Computed values

Compound & Space group & Functional & Remark & Result \\
\hline
Tl$_3$ScPu$_2$S$_6$ & C2/m, No. 12 & HSE06 & - & calculated VBM–CBM gap 2.23 eV \\
Sc$_3$MnAl$_3$Sn$_2$ & P-62m, No. 189 & r²SCAN & - & average volume per atom 19.6 Å3/atom \\
ordered Cs$_{1.5}$Rb$_{0.5}$ZnSn & Pm, No. 6 & r²SCAN & - & conduction-band density-of-states effective mass 1.3 m₀; N$_c$ at 300 K 3.9e+19 per cm³; energy separation between the two lowest conduction bands 0.33 eV; effective hole mass 1.5 m₀; density-of-states mass m$_d$* for holes 1.6 m₀; effective density of states at the valence band edge at 300 K 5e+19 per cm³ \\
Ba$_3$BiAs$_4$ & Immm, No. 71 & r2SCAN+rVV10 & metallic, and in good metals electrons carry most of the heat & bulk-to-shear modulus ratio 2.13; speed of longitudinal sound waves 3.48 km s⁻¹; transverse acoustic velocity 1.87 km s⁻¹; v$_m$ 2.09 km s⁻¹; Debye temperature T$_D$ 193 K; κ$_{ph}$,min 0.39 W m-1 K-1 \\
SrPd2AlSn & P4/nmm & r²SCAN & - & magnitude of the Al quadrupole coupling constant 2.87 MHz; max. NQR freq. (Al) 0.862 MHz; V$_{zz}$(Sn) 1.87 ×10²¹ V/m²; electric field gradient asymmetry η at the tin nucleus 0.00 \\
KCuZrF7 & Cmcm & r2SCAN+U & - & energy above the convex hull 4 meV atom⁻¹; density 4.08 g/cm³ \\
Rb$_2$TlCuF$_6$ & Fm-3m, No. 225 & r²SCAN & - & magnetic moment per atom 0.00 μB per atom \\
Li$_2$NdTmSe$_4$ & P2/m, No. 10 & r²SCAN & - & ΔE(VB1–VB2) 0.06 eV \\